crystal & symmetry & system & functional & strain energy [meV atom⁻¹] & uniaxial stress (tension positive) [GPa] \\
\hline
Ti4C3 & R3m & -1% uniaxial strain along [0001] & MACE-MPA-0 (machine-learned potential) & 0.974 & -2.649 \\